Calculated properties

1. Σ85 (920)[001] symmetric tilt grain boundary in fcc Cu: r²SCAN shortest Cu-Cu distance 2.31 Å